We ran r2SCAN+rVV10 on the reaction SiH3Cl(g) → SiH3* + Cl* (dissociative adsorption) at two bonded surface atoms (bare Si and bare Si) on otherwise hydrogen-terminated Si(110) surface (lateral cell area of 1.25 nm²) and found that its d_Si-Si (new bond, final state) is 2.36 Å and its product-state bond length of the newly formed Cl–Si bond is 2.09 Å.